optPBE-vdW predicts that the Hf5C4N(010) surface in Immm, No. 71 (9.2 Å film) has a WF of 3.64 eV.
PBEsol+SOC predicts that the MnCo5(101) surface in P4/mmm, No. 123 (4.7 Å film) has a WF of 4.66 eV.